1. orthorhombic B₄Fe₇Ni (space group Amm2), neutral Fe monovacancy (site 2 of 5), 36-atom cell, chemical potentials of the pure elements: MS-B86bl (remark: doubtful: it includes the strain energy of another functional's geometry) formation enthalpy 2.18 eV
2. AsBiSe₃, neutral As antisite on the Se site (next to 3 As and 3 Bi) in a sheet, 45-atom cell, chemical potentials of the pure elements: MACE-MPA-0 (machine-learned potential) formation enthalpy 0.64 eV
3. tetragonal Cu₂SbTi (space group P4/mmm), neutral Ti monovacancy, 32-atom cell, chemical potentials of the pure elements: DFT-HSE06 (remark: doubtful: it includes the strain energy of another functional's geometry) formation enthalpy 1.35 eV
4. tetragonal Co₂RuW (space group P4/mmm), neutral W antisite on the Ru site, 32-atom cell, chemical potentials of the pure elements: WC (remark: doubtful: it includes the strain energy of another functional's geometry) formation enthalpy 0.58 eV
5. Ti3NbC2N2 (space group Pm), neutral Ti vacancy (site 2 of 4), 32-atom cell, from the pure elements: DFT-r2SCAN formation enthalpy 4.40 eV
6. trigonal AtLaNiO₆ (space group P312), neutral interstitial O, 27-atom cell, chemical potentials of the pure elements: DFT-PBEsol (remark: doubtful: the cell isn't fully relaxed) formation enthalpy 1.39 eV
7. hexagonal As₃Rh₆SbSr (space group P6̄m2), neutral Rh monovacancy (4-fold site), 33-atom cell, chemical potentials of the pure elements: r2SCAN+SOC (remark: doubtful: it includes the strain energy of another functional's geometry) formation enthalpy 0.61 eV
8. monoclinic AgF₄Mg (space group P2₁/c), neutral Ag monovacancy, 24-atom cell, chemical potentials of the pure elements: PET-MAD-S 1.6 (machine-learned potential) formation enthalpy 3.05 eV
9. Sr2ZnGa4Al3 (space group P-4m2), neutral Sr vacancy, 30-atom cell, from the pure elements: r2SCAN+SOC (remark: doubtful: it includes the strain energy of another functional's geometry) formation enthalpy 3.19 eV
10. trigonal Al₂In₂N₃P (space group P3m1), neutral Al monovacancy (site 1 of 2), 32-atom cell, chemical potentials of the pure elements: DFT-PBEsol formation enthalpy 4.54 eV
11. tetragonal titanium monoaluminide (space group I4₁/amd), neutral Ti monovacancy, supercell size: 36 atoms, chemical potential limit: Ti-rich: DFT-r2SCAN formation enthalpy 3.10 eV
12. monoclinic CuHf₆Zn₅ (space group C2/m), neutral Hf antisite on the Zn site (site 3 of 3), 24-atom cell, chemical potentials of the pure elements: r2SCAN+SOC (remark: doubtful: it includes the strain energy of another functional's geometry) formation enthalpy 1.57 eV
13. tetragonal Rh₄Si₂Y (space group P4₂/mnm), neutral Y monovacancy, 28-atom cell, chemical potentials of the pure elements: DFT-HSE06 (remark: doubtful: it includes the strain energy of another functional's geometry) formation enthalpy 5.13 eV
14. trigonal Co₂P₂Y (space group P3̄m1), neutral Co monovacancy, 30-atom cell, chemical potentials of the pure elements: MS2 (remark: doubtful: it includes the strain energy of another functional's geometry) formation enthalpy 1.43 eV
15. trigonal RhSb₂Zr₆ (space group P31m), neutral H interstitial defect, 27-atom cell, chemical potentials of the pure elements: PET-OMAD-S (machine-learned potential) formation enthalpy -0.67 eV
16. trigonal Ge₁₄SiSn (space group P3m1), neutral Si antisite on the Sn site, 64-atom cell, chemical potentials of the pure elements: DFT-PBEsol formation enthalpy -0.24 eV